formula & space group & system & method & remark & result \\
\hline
Co4Ni5 & I4/mmm & (100) surface, 14.7 Å film & LDA & - & net moment 1.09 μB per atom \\
LaLuSc$_2$O$_6$ & No. 44 & $\mathrm{Y_{Sc}}$, 1 in 6 & r²SCAN & - & substitution energy 0.71 eV \\
FeAlSi & I4mm & neutral Fe-on-Al antisite, 27-atom cell, from the pure elements & LDA & doubtful: it includes the strain energy of another functional's geometry & defect formation energy 0.32 eV \\
Nb$_2$RhCo$_2$ & No. 127 & - & GGA-PBEsol & - & density of states within about 0.4 eV of the Fermi level 0.904 states/eV per atom \\
WC-type ZrSe & P-6m2 & (11-20) surface, 21.2 Å film & GGA-PBEsol & - & density of states within about 0.2 eV of the Fermi level 0.503 states/eV per atom \\
Sr$_2$NiSbO$_6$ & No. 225 & - & SCAN & - & density of states within about 0.4 eV of the Fermi level 0.153 states/eV per atom \\
(010)-oriented RbHgF$_2$Br surface & No. 11 & 4.8 Å film & HSE06 & - & calculated band gap 4.06 eV \\
SrInBi$_2$ & No. 123 & neutral $\mathrm{V_{In}}$, 32-atom cell, from the pure elements & r²SCAN+SOC & doubtful: it includes the strain energy of another functional's geometry & defect formation energy 0.25 eV \\
Zr$_2$TiNb$_3$N$_6$ & No. 156 & neutral $\mathrm{V_{Zr}}$ (site 2 of 2), 48-atom cell, from the pure elements & r²SCAN & - & defect formation energy 2.94 eV \\
(100)-oriented BaAl$_2$Sn$_2$ surface & No. 129 & 7.6 Å film & r²SCAN+SOC & - & surface energy 0.47 J/m² \\
TiTa$_3$Nb$_2$C$_3$ & No. 156 & $\mathrm{W_{Ta}}$ (site 1 of 3), 1 in 12 & HSE06 & - & substitution energy 0.70 eV \\
Al$_5$P$_4$Sb & No. 8 & - & r²SCAN & - & calculated widest gap near the Fermi level 0.957 eV; calculated gap between filled and empty levels 0.957 eV \\